First-principles data

According to r²SCAN, an H atom (neighbours In at 1.83 Å (which has 3 O), In at 1.97 Å (5 O); nearest O at 2.67 and 2.69 Å) at an O vacancy holding one H (charge +1; as H on metal; the missing O was bonded to 2 In and 1 Zn; nearest metals Zn at 2.1 Å, In at 2.1 Å, In at 2.1 Å, Ga at 3.0 Å and Zn at 3.5 Å) in amorphous phase of InGaZnO4 (3 K/ps quench) (remark: such values missed their lab check, which had only other elements; a learned potential made the glass) has a NQCC C_Q for ²H of 0.060 MHz and a quadrupolar asymmetry parameter η_Q of 0.24.

According to PBEsol on r2SCAN+rVV10 geometries, a short-circuited capacitor of tetragonal P4mm KNbO3(001) with TiC(001) electrodes (16 cation planes thick, ending in NbO2 below and KO above, rock-salt TiC strained to fit the film, abrupt single-domain model, polarized toward the top interface) (remark: the same calculation in HSE06 missed its lab check; the electrode is strained by up to 8.1%; sensitive to the k-mesh; carriers spilled into the film in r2SCAN+rVV10, so barriers and fields reflect a pinned band edge, not the interface) has an electron barrier height for polarization directed away from the interface of 0.02 eV, an E_C − E_F at the interface that the polarisation points towards of -0.52 eV, a hole Schottky barrier height with polarization pointing away from the interface of 1.53 eV and a p-type SBH (polarization into the interface) of 2.06 eV.

According to HSE06 on r2SCAN geometries, a Ga atom (bonded to 4 O at 1.83 to 1.88 Å) (the lower in coupling of 2 such) in amorphous In-Ga-Zn oxide (In:Ga:Zn = 1:3:2) (defect-free, quenched sample 1) (remark: such values missed their lab check; a learned potential made the glass) has a quadrupole interaction constant C_Q of the ⁷¹Ga nucleus of -16.7 MHz.

At the RPBE//rev-vdW-DF2 level, the reaction RuCp2* → Ru(Cp)* + (Cp)* on Ru(0001) precovered with 3.8 NH per nm² (simulation cell of 1.59 nm² in the surface plane) (remark: the saddle is mainly another motion than the bond's breaking) shows an E_a,app (from the gas-phase reactant) of 2.61 eV.

According to one-shot HSE06 on r2SCAN+rVV10 orbitals and geometries, an unsupported 2-cation-layer Hf0.5Zr0.5O2 (100) slab cleaved from the centrosymmetric orthorhombic Pbcn phase (indexed with a = 4.9 Å, b = 5.7 Å, c = 5.2 Å, alternating Hf/Zr layers, no adsorbates) (remark: not checked against measurements) has a bulk energy of the parent phase with respect to monoclinic P21/c bulk of 82.2 meV per cation.

According to LAK, LuNi4B [P6/mmm] (remark: not checked against measurements) has a Fermi surface area (both spin channels included) of 20.5 Å⁻², a mean Fermi velocity v_F of 4.37 ×10⁵ m/s and a density of states at the Fermi level of 0.375 states/(eV atom).

At the rev-vdW-DF2 with HSE06 band edges level, Ni_{Al} in AlN (atoms exchanged with reservoirs of the pure elements) (remark: not checked against measurements) shows a defect formation energy E^f for a mid-gap Fermi level of 5.28 eV and a defect charge state q (E_F at midgap) of 0.00 e.

At the transition-state theory on ωB97M-V//r2SCAN+rVV10 level, the reaction O-H* + HfCp(NMe2)3 → O-Hf(C5H5)(NMe2)2* + HNMe2 (HfCp(NMe2)3 = (cyclopentadienyl)tris(dimethylamido)hafnium) at a full inhibitor layer of isopropanol (bound by iPrOH + OH* → C3H7O* + H2O; 5.0 per nm²), less one molecule per cell, on amorphous HfO2 with 6.7 OH/nm² (10 Pa gas pressure, 1.19 nm² cell) (remark: not checked against measurements; from a constrained structure, not a true saddle; one patch of a glass that a learned potential made; with estimated vibrations) shows a log10 of the rate constant from the adsorbed state in s⁻¹ at 250 °C of -32.3.